First-principles data

1. RuPt (space group P-6m2), at 6 GPa: r2SCAN meta-GGA length of lattice vector a 2.741 Å, c lattice constant 4.367 Å, theoretical density 17.31 g/cc, mean nearest-neighbour (NN) spacing 2.697 Å, shortest center-to-vertex distance in the Pt coordination polyhedron 2.697 Å, largest Pt–ligand distance in the first coordination shell 2.741 Å
2. Ca2MnNiO6 (space group P4/mmm): DFT (PBEsol) length of lattice vector a 3.731 Å, c lattice constant 7.307 Å, theoretical density 4.732 g/cc, mean nearest-neighbour (NN) spacing 1.984 Å